We ran r²SCAN on GaSb (F-43m) (in tension along [211], other stresses relaxed) and found that its strain energy (at 1% tensile strain) is 0.8 meV/atom, its strain energy (at 2.5% tensile strain) is 4.8 meV/atom, its strain energy (at 5% tensile strain) is 18.9 meV/atom, its strain energy (at 7.5% tensile strain) is 41.2 meV/atom, its strain energy (at 10% tensile strain) is 70.2 meV/atom and its strain energy (at 12.5% tensile strain) is 104.7 meV/atom.

When lithium fluoride (LiF) (Fm-3m) (in shear on (110) along [1-10], other stresses relaxed) is calculated with r²SCAN, the strain energy (at 1.4% shear strain) is 0.2 meV/atom, the strain energy (at 3.5% shear strain) is 1.4 meV/atom, the strain energy (at 7% shear strain) is 5.7 meV/atom and the strain energy (at 10.5% shear strain) is 12.4 meV/atom.

When trimolybdenum silicide (Mo$_3$Si) (Pm-3n) (Cr3Si-type structure, in shear on (011) along [100], other stresses relaxed) is calculated with r²SCAN, the strain energy (at 1.4% shear strain) is 1.1 meV/atom, the strain energy (at 3.5% shear strain) is 6.6 meV/atom, the strain energy (at 7% shear strain) is 26.4 meV/atom, the strain energy (at 10.5% shear strain) is 59.1 meV/atom, the strain energy (at 14% shear strain) is 103.6 meV/atom and the strain energy (at 17.5% shear strain) is 158.6 meV/atom.